DFT results

wurtzite BeO [P63mc], holes; PBEsol on HSE06 bands with spin–orbit coupling (remark: Along at least one direction, the mobility isn't converged; The power factor isn't converged with the carriers' mesh of wavevectors); effective density of states N_eff at 300 K 7.7 ×10¹⁹ per cm³; calculated Seebeck coefficient S at 300 K and 1 × 10¹⁸ cm⁻³ 560 μV K⁻¹; highest model-predicted power factor (PF) at 300 K 43 μW/(cm K²); clamped-ion dielectric permittivity ε(∞) 2.90; static dielectric constant ε_0 6.9; highest phonon energy ħω_max 137 meV